Within DFT-r2SCAN, grain boundary diffusion of Mg along the Σ5 (210)[001] symmetric tilt grain boundary in fcc Al (remark: this method missed its lab check) is found to have an E$_m$ of the substitutional Mg–Al vacancy pair along [001] of 0.92 eV, an E$_m$ of the substitutional Mg–Al vacancy pair along [1$\bar{2}$0] of 1.05 eV, a migration activation energy E$_m$ of interstitial(cy) Mg parallel to [001] of 1.13 eV and a migration activation energy E$_m$ of interstitial(cy) Mg parallel to [1$\bar{2}$0] of 1.38 eV.